First-principles data

the reaction RuCl4* + Si(CH3)3* → RuCl3* + SiCl(CH3)3* on Ru(0001) by optB88-vdW//rev-vdW-DF2 (remark: the same calculation in rev-vdW-DF2 missed its lab check; close to its periodic image, so may depend on the cell's size; the barrier may be too low, as DFT didn't follow the whole path; only an estimate, as no saddle converged) → Ea relative to separately adsorbed reactants 2.35 eV